Computed values

With DFT-r2SCAN, we obtain for an O atom (bonded to 2 In and 2 Ga; 3.09 Å from the defect) at an O vacancy holding one H (charge +1; as H on metal; the missing O was bonded to 3 In and 1 Zn; nearest metals In at 2.1 Å, In at 2.3 Å, In at 2.4 Å, Zn at 2.4 Å and Zn at 3.0 Å) in amorphous InGaZnO4 (remark: not checked against measurements; a learned potential made the glass; without the cell's charged background, about 0.2 eV higher per unit of positive charge; with the core hole its sign may differ) an initial-state O 1s core-level binding energy shift relative to the O average in the defect-free film of 0.20 eV and an initial-state O 1s core-level binding energy shift relative to the same atom in the defect-free structure of 0.08 eV.